DFT (LDA) predicts that ilmenite CdSnO3 [R-3] (+0.8% uniaxial strain along [0001]) (remark: doubtful) has a harmonic mean of the directional hole effective masses of 2.380 m_0.
DFT (r2SCAN) gives tetragonal BaO2 (+3% uniaxial strain along [110]) a harmonic mean of the directional hole effective masses of 2.733 m_0, a strain-induced change in total energy of 5.468 meV/atom and a uniaxial stress σ (positive in tension) of 3.336 GPa.
DFT (LDA) gives ordered Mg0.75Cd0.25O [Cm] (at 2 GPa) a harmonic mean of the directional hole effective masses of 2.133 m_0.
PBEsol+D3(BJ) gives Sr3O2Se [P-3m1] a harmonic mean of the directional hole effective masses of 0.554 m_0.
RPBE gives SnSi11 [Cm] (remark: doubtful: the gap is so narrow that the bands may be inverted) a harmonic mean of the directional hole effective masses of 0.250 m_0.
revTPSS gives Na3NbS4 [I-43m] a harmonic mean of the directional hole effective masses of 0.843 m_0.
DFT (PBE) gives ScPb2TaO6 [C2/m] a harmonic mean of the directional hole effective masses of 0.765 m_0.
DFT (PBEsol) predicts that Ga2AlBN4 [Pm] (-3% biaxial strain in the (001) plane, other dimensions held) (remark: doubtful) has a harmonic mean of the directional hole effective masses of 0.615 m_0.
DFT (LDA) predicts that a 2D sheet of MoSe2 has a harmonic mean of the directional hole effective masses of 0.634 m_0.
WC gives Li4NCl [R-3m] (-2% biaxial strain in the (0001) plane) (remark: doubtful) a harmonic mean of the directional hole effective masses of 0.968 m_0.
DFT (PBEsol) predicts that Pb2TiSnO6 [Pmm2] has a harmonic mean of the directional hole effective masses of 0.556 m_0.
DFT (PBEsol) predicts that Ga2Al2GeO8 [C2/m] (+1% uniaxial strain along [010]) has a harmonic mean of the directional hole effective masses of 2.801 m_0, a strain-induced change in total energy of 1.043 meV/atom and a uniaxial stress σ (positive in tension) of 3.121 GPa.